{"formula": "ZrZn₂In", "sg": "P4/mmm, tetragonal", "xc": "r2SCAN", "density of electronic states at ε_F [per eV per atom]": 0.33}
{"formula": "TiNi₂Ir", "sg": "P4/mmm, tetragonal", "xc": "r2SCAN", "density of electronic states at ε_F [per eV per atom]": 0.52}
{"formula": "Mo₂CrGa", "sg": "Ama2, orthorhombic", "xc": "r2SCAN", "density of electronic states at ε_F [per eV per atom]": 0.57}
{"formula": "Ti₁₂Nb₆Ir", "sg": "R-3, rhombohedral", "xc": "r2SCAN", "density of electronic states at ε_F [per eV per atom]": 0.78}
{"formula": "Sc₂Mg₃Zr", "sg": "P4/mmm, tetragonal", "xc": "r2SCAN", "density of electronic states at ε_F [per eV per atom]": 0.76}
{"formula": "Au₂Al", "sg": "Pnma, orthorhombic", "xc": "r2SCAN", "density of electronic states at ε_F [per eV per atom]": 0.21}
{"formula": "Ni₂Rh₃O₈", "sg": "C2/m, monoclinic", "xc": "r2SCAN+U", "density of electronic states at ε_F [per eV per atom]": 0.40}
{"formula": "Co₇Ru", "sg": "Fm-3m, cubic", "xc": "r2SCAN", "density of electronic states at ε_F [per eV per atom]": 0.64}
{"formula": "Au₅Zn₂Al", "sg": "Pbam, orthorhombic", "xc": "r2SCAN", "density of electronic states at ε_F [per eV per atom]": 0.24}
{"formula": "Ni₅Ga₃", "sg": "Cmmm, orthorhombic", "xc": "r2SCAN", "density of electronic states at ε_F [per eV per atom]": 0.48}
{"formula": "WNi₈Pt₃", "sg": "Pm, monoclinic", "xc": "r2SCAN", "density of electronic states at ε_F [per eV per atom]": 0.89}
{"formula": "Ce₇TcBr₁₂", "sg": "R-3, rhombohedral", "xc": "r2SCAN+U", "density of electronic states at ε_F [per eV per atom]": 0.41}